Simulation summary

Crystal  Case  Method  Remark  Result
gas-phase reaction TiCp(OMe)3 → TiCpH(OMe)2 + HCHO  -  ωB97M(2)//PBE0-D3(BJ)  not checked against measurements  reaction enthalpy at 298 K 206.9 kJ/mol
gas-phase reaction SrCp2 + NH3 → SrCp(NH2) + CpH  -  ωB97M(2)//PBE0-D3(BJ)  not checked against measurements  reaction enthalpy at 298 K 160.6 kJ/mol
the gas-phase reaction MoO2Br2 + Si(OCH3)(OSiH3)3 → MoO2(OSi(OSiH3)3)Br + CH3Br  second reactant: a molecular model of a methoxy group; surface modeled: silica  PW6B95-D3(BJ)//ωB97X-D3(BJ)  not checked against measurements  reaction enthalpy at 298 K -30.5 kJ/mol
the gas-phase reaction Mo(EtCp)2H2 + NH3 → Mo(EtCp)H2(NH2) + EtCpH  -  ωB97M-V//PBE0-D3(BJ)  not checked against measurements  reaction enthalpy at 298 K 218.7 kJ/mol; Gibbs energy of reaction at 298 K and 1 bar 197 kJ/mol; Gibbs energy of reaction at 500 K and 1 bar 182 kJ/mol; Gibbs energy of reaction at 700 K and 1 bar 166 kJ/mol
gas-phase reaction Pb(NEtMe)2 → Pb(NHMe)(NEtMe) + C2H4  -  ωB97M-V//PBE0-D3(BJ)  not checked against measurements  reaction enthalpy at 298 K 72.1 kJ/mol; Gibbs energy of reaction at 298 K and 1 bar 19 kJ/mol; Gibbs energy of reaction at 500 K and 1 bar -18 kJ/mol; Gibbs energy of reaction at 700 K and 1 bar -55 kJ/mol
gas-phase reaction OCHCHCO → CHCHO + CO  -  RPBE//PBE0-D3(BJ)  not checked against measurements; a species has a lower, rearranged form  reaction enthalpy at 298 K 324.6 kJ/mol
gas-phase reaction Al(CH3CH(CH2)CH3)Br2 → Al(CH3CHCH2)Br2 + CH3  -  PBE0-D3(BJ)  not checked against measurements  reaction enthalpy at 298 K 315.1 kJ/mol; reaction entropy at 298 K and 1 bar 169 J/(mol K)
the gas-phase reaction InH3 + H2S → InH2(SH) + H2  -  ωB97M(2)//PBE0-D3(BJ)  not checked against measurements  reaction enthalpy at 298 K -83.7 kJ/mol
ligand-exchange pathway from MoCl₄ + BH₃ to MoHCl₃ + BH₂Cl in the gas phase  -  CCSD(T)//ωB97X-D3(BJ)  not checked against measurements  reaction enthalpy at 298 K 3.3 kJ/mol
gas-phase reaction BMe2(OiPr) → BHMe2 + Me2CO  -  r2SCAN-D4//PBE0-D3(BJ)  not checked against measurements  reaction enthalpy at 298 K 191.5 kJ/mol
gas-phase reaction NbOCl3 → NbCl3 + O  -  optB88-vdW//PBE0-D3(BJ)  not checked against measurements  reaction enthalpy at 298 K 784.5 kJ/mol
the gas-phase reaction CH2C(OH)CHCO → CH2C(O)CHCO + H  -  optB88-vdW//PBE0-D3(BJ)  not checked against measurements  reaction enthalpy at 298 K 325.7 kJ/mol